We ran r²SCAN+rVV10 on Cmcm ZrSi2(010) grown on P-4m2 AlInAs2(001) [zincblende (100)] (remark: this method failed a lab check: work of separation) and found that its work of separation is 1.98 J m⁻².